Q: What does rev-vdW-DF2 give for the reaction Ru(C2H5)Cp(CO)2* → Ru(C2H4)Cp(CO)2* + H* on Ru(10-15) (remark: this method missed its lab check)?
A: The energy barrier for the surface reaction from the adsorbed initial state is 1.20 eV and the Ea,app (from the gas-phase reactant) is -2.29 eV.